## RhLaSi2(1 0 0) slab in #11, d_slab = 8.8 Å
HSEsol+SOC results
computed bandgap: 0.00 eV
experiment: bulk RhLaSi2 (oC16 (CeNiSi2 type), Cmcm): band gap = 0 eV (a metal, no gap)

## Sn2VBaF8(0 1 0) slab in #2, d_slab = 11.0 Å
HISS results
computed bandgap: 3.06 eV

## PdAu2In in I-4m2
r2SCAN-L results
electronic density of states near the Fermi level (within about 0.4 eV): 0.344 states/eV per atom

## RhKTe2 in #166, Pb_{Rh} center, 1 out of 7
hybrid DFT (HSE06) results
computed widest band gap in the vicinity of the Fermi level: 0.781 eV
computed highest occupied to lowest unoccupied eigenvalue gap: 0.000 eV

## CaO3, (010) film, thickness ~9 Å, S replacing the outermost O atoms
hybrid DFT (HSE06) results
computed smallest valence-to-conduction band gap at the same k-point: 3.923 eV

## ZnAu4LaMg2 in #166
DFT (PBEsol) results
electronic density of states near the Fermi level (within about 0.2 eV): 0.484 states/eV per atom
G_Hill: 23.19 GPa
VRH-averaged elastic modulus E: 64.02 GPa
elastic stiffness constant C11: 143.6 GPa
elastic stiffness constant C12: 65.05 GPa
elastic stiffness constant C13: 70.07 GPa

## AlN (aluminum nitride) in #225, Zn_{Al} center, 1 out of 16
WC results
remark: doubtful
net magnetic moment of the simulation cell (spin only): 0.001 μB
highest spin magnetic moment among all atomic sites: 0.000 μB

## SnPb2Se3(1 0 0) slab in #65, d_slab = 9.1 Å
HISS results
IP: 4.48 eV